Calculated properties

MgLa2CoO6 (R-3); PBEsol+DMFT; maximum dynamically screened moment of a d shell in the paramagnetic state: 0.984 Bohr magnetons; highest instantaneous on-site magnetic moment of the d electrons: 1.532 Bohr magnetons